First-principles data

ScBiS2, (010) film, about 7 Å thick ({11-20} on the underlying hexagonal axes) by HSE06 (remark: doubtful) -> electron affinity (EA) 3.77 eV
PtBa4P (001) (space group #15), 9.5 Å film by PBEsol -> E_vac − EF 2.37 eV
In4CdAs4Se (space group #160) by PET-OMAD-S (machine-learned potential) -> Hill shear modulus 23.56 GPa, Young's modulus (Voigt–Reuss–Hill average) 61.59 GPa, C11 90.57 GPa, C12 36.91 GPa, C13 31.80 GPa, C33 96.64 GPa
Al16WPd7 (space group #69), close pair by HSE03 -> average DOS within approximately ±0.4 eV of the Fermi level 0.332 states/eV per atom
GaRh2V (100) (space group #139), 7.8 Å film by LDA (remark: doubtful: it includes the strain energy of another functional's geometry) -> surface energy γ 2.64 J m⁻²
Ag3NiCo3Ru (space group #1) by HSE06 -> magnetic moment 1.09 μB/atom
Al2Cu3Co2 (11-20) (space group #160), 3.9 Å film by r2SCAN -> average DOS within approximately ±0.2 eV of the Fermi level 0.492 states/eV per atom, electron spin polarization in an energy window around EF -14.46 %, largest on-site spin moment 2.080 μB
SnMoSe4 (space group #59) by PBEsol -> calculated electronic band gap 0.00 eV